MnF2 (manganese difluoride) in P42/mnm, tetragonal, keeping the CuF2 lattice | PBEsol (remark: doubtful) | computed band gap 0.38 eV [measured: unstrained MnF2 (rutile, P42/mnm): band gap = 9.0 eV]
Sb2Si2O7 in Fd-3m, cubic | SevenNet-0 (machine-learned potential) | formation energy -1.81 eV per atom
NiHgAsBr in P3m1, trigonal | PBEsol | density of states within about 0.2 eV of the Fermi level 0.298 states/eV per atom | mean Fermi velocity 5.930 10⁵ m/s
Bi2O3 (bismuth(III) oxide) in R-3c, rhombohedral | HSE06 | computed smallest direct gap 3.539 eV [measured: Bi2O3 (β, tetragonal, P-421c): band gap = 2.58 eV]
Pt3Ag in Cmmm, orthorhombic, [001] axis strained uniaxially by -1% | PET-OMat-S (machine-learned potential) | energy relative to the unstrained cell 1.181 meV/atom | uniaxial stress, positive in tension -2.465 GPa
ordered Sn0.2Si0.8C in I-4, tetragonal | PBEsol | formation energy -0.04 eV per atom
TiPt2Al3 in P-3m1, trigonal | PBE | volume 15.8 Å³ per atom
Cu2ZnSnSe4 (CZTSe) in I-42m, tetragonal, +1.6% equibiaxial strain in (001), other strain components zero | PBEsol | energy relative to the unstrained cell 4.608 meV/atom | mean in-plane stress, positive in tension 2.099 GPa
Sc2InGaSe6 in R3, +1% biaxial strain in the (0001) plane | PBEsol | energy relative to the unstrained cell 1.505 meV/atom | mean in-plane stress, positive in tension 1.071 GPa
BaHfCr2O7 in Imma, orthorhombic | r²SCAN | formation energy -2.65 eV per atom
RbAsF6 (rubidium hexafluoroarsenate) in R-3, rhombohedral | PBEsol | mean electron effective mass 0.92 electron masses
β-quartz silicon dioxide, [0001] axis strained uniaxially by +0.5% | PBE | computed band gap 5.55 eV [measured: unstrained SiO2 (amorphous): band gap = 8.8 eV (photoconductivity threshold taken as the gap)]
Co2Pt2TiGe in P-6m2, hexagonal | PBEsol | net magnetic moment 0.30 μB per atom
InW3 in Fm-3m, cubic | PBEsol | bulk modulus 252 GPa
MoMnB4 in Pmmm, orthorhombic | PBEsol | density of states within about 0.4 eV of the Fermi level 0.432 states/eV per atom | largest spin moment on one atom 2.158 μB
SrCdF4 in P4/mmm, tetragonal | PBE | mean electron effective mass 0.51 electron masses
NbMnN in I41md, tetragonal, ε_biax = +1% in the (001) plane | PBEsol | lattice constant a 4.177 Å | lattice constant c 7.860 Å | density 7.838 g/cm³ | mean distance to the nearest neighbour 1.996 Å | shortest distance from Nb to its first shell of neighbours 2.095 Å | longest distance from Nb to its first shell of neighbours 2.122 Å
TiS2 (titanium(IV) sulfide) in I-42d, tetragonal, under 0.5 GPa | r²SCAN | computed smallest direct gap 2.000 eV
LaScTa2O8 in P2, monoclinic | r²SCAN (remark: doubtful: it includes the strain energy of another functional's geometry) | formation energy -3.48 eV per atom
SnSeTe, sheet | r²SCAN | ionization potential 5.62 eV
IrSi (iridium monosilicide) in Pm-3m, cubic, keeping the CoSi lattice | PBE | density of states within about 0.2 eV of the Fermi level 0.961 states/eV per atom
HfV3Si8 in Amm2, orthorhombic | PBE | volume 14.0 Å³ per atom
Hf3ZrCAs3 in Amm2 | PBE | formation energy -0.91 eV per atom
CuSn2ZnO4 in P4mm, tetragonal, under 1 GPa | MS2 | density of states within about 0.2 eV of the Fermi level 0.205 states/eV per atom
SnPt2Se6 in P-3m1, +3% uniaxial strain along [0001] | PBE+D3(BJ) | volume 22.1 Å³ per atom
Rb2SiF6 (rubidium fluorosilicate) in Fm-3m, cubic, [111] axis strained uniaxially by +0.5% | PBEsol | lattice constant a 8.412 Å | density 3.493 g/cm³ | mean distance to the nearest neighbour 1.990 Å | shortest distance from Rb to its first shell of neighbours 2.994 Å | longest distance from Rb to its first shell of neighbours 3.009 Å | mean transverse strain -0.163 % [measured: unstrained Rb2SiF6 (Fm-3m): density = 3.332 g/cm³; unstrained Rb2SiF6 (K2PtCl6 type, Fm-3m): a = 8.45 Å]
open-framework Si (Si24) in Cmcm | PET-OMat-S (machine-learned potential) | lowest optical phonon at the zone centre (negative if imaginary) 57.66 cm⁻¹
ordered Ge0.25Si0.75C in P3m1, trigonal, [0001] axis strained uniaxially by -0.75% | WC | hole mass (harmonic mean over directions) 0.642 m_e
RbHg2BO3F2 in R32, rhombohedral | SevenNet-l3i5 (machine-learned potential) | lowest optical phonon at the zone centre (negative if imaginary) -48.06 cm⁻¹
CsKTeCl6 in F-43m, cubic, [110] axis strained uniaxially by +2% | PBE (remark: doubtful) | volume 33.0 Å³ per atom
SnPtS2Se2, sheet | HSE03 | computed band gap 1.91 eV
MoVN2 in P4/mmm, at 10 GPa | PBEsol | lattice constant a 2.943 Å | lattice constant c 4.159 Å | density 8.065 g/cm³ | mean distance to the nearest neighbour 2.079 Å | shortest distance from V to its first shell of neighbours 2.079 Å | longest distance from V to its first shell of neighbours 2.081 Å